DFT-PBE run on rhombohedral Mg2Zn3O5 [R-3m], Cu-on-Zn substitution (site 1 of 2), 11.1% Cu finished: length of lattice vector a = 3.060 Å, unit cell dimension c = 37.18 Å, average distance from the impurity site to the 6 nearest atoms = 2.178 Å, ΔV_atom/V_atom = 0.095 %
PBE0@PBE run on β-TaNO [P21/c], (001) surface, 10.3 Å film finished: electron affinity = 4.23 eV
DFT-PBE run on monoclinic In5GaAsSb5 [Cm] finished: mixing energy relative to Ga6AsSb5 and In6AsSb5 in the Cm structure = 17.05 meV/atom
DFT (LDA) run on tetragonal SnHfO4(110) surface [I41md], 7.3 Å film finished: theoretical energy band gap = 2.27 eV
DFT-PBEsol run on VFe2CoN [Pmmm] (remark: doubtful) finished: D_calc = 7.588 g cm⁻³, mean nearest-neighbor separation = 2.000 Å, mean bond length at the Fe site for 2-fold coordination = 2.223 Å, mean bond length at the Co site for 2-fold coordination = 1.819 Å
DFT (LDA) run on fcc Cu(311) surface, 10.7 Å film finished: near-Fermi-level density of states (DOS, window half-width ≈ 0.2 eV) = 0.290 states/eV per atom
DFT-HSE06 run on SnGeSi2O8 [Pm] finished: theoretical widest DOS gap near the Fermi level E_F = 4.304 eV, theoretical energy gap between occupied and unoccupied states = 4.304 eV
DFT-PBEsol run on tetragonal KNa3In2Al2 [P-4m2] finished: length of lattice vector a = 5.131 Å, unit cell dimension c = 7.306 Å
DFT-HSE06 run on trigonal Ge3Si(11-20) surface [P3m1], 12.0 Å film, hydrogen-capped finished: VBM depth below vacuum = 4.82 eV
WC run on tetragonal Ru2ZnSi(110) surface [P4/mmm], 6.2 Å film finished: near-Fermi-level density of states (DOS, window half-width ≈ 0.2 eV) = 1.043 states/eV per atom
DFT-PBE run on tetragonal HfZrSi2O8 [I-4], B-on-Si substitution (site 1 of 2), 1 in 4 finished: net spin magnetic moment per cell = 1 μB, max. atomic spin moment m_s = 0.158 μB
PBEsol+D3 run on orthorhombic InGa2P3(110) surface [Cmc21], 11.7 Å film finished: theoretical lowest direct band-gap energy E_dir = 1.664 eV
DFT-PBE run on tetragonal WNi(110) surface [P4/mmm], 11.3 Å film finished: work function Φ = 4.38 eV
PBE+rVV10L run on tetragonal CoNiSi4 [P4/mmm] (remark: doubtful: it includes the strain energy of another functional's geometry) finished: ΔE_f = -0.47 eV/atom
DFT-PBEsol run on orthorhombic IrPtO4 [Cmmm], N-on-O substitution (next to 1 Ir and 2 Pt), 1 in 16 finished: length of lattice vector a = 6.378 Å, cell length b = 6.364 Å, unit cell dimension c = 3.175 Å, average distance from the impurity site to the 3 nearest atoms = 1.943 Å, ΔV_atom/V_atom = -0.223 %
DFT-PBEsol run on trigonal HfZr3N4 [P-3m1] finished: ΔE_f = -1.93 eV/atom